First-principles data

r2SCAN+rVV10 predicts that ReO₃F [P2/c] has a linear pressure coefficient of Eg of -74.9 meV/GPa, a calculated V(dE_g/dV) of 1.45 eV, a calculated direct band gap deformation potential ∂Eg,dir/∂ln V of 1.29 eV and a bulk modulus (K) of 19.3 GPa.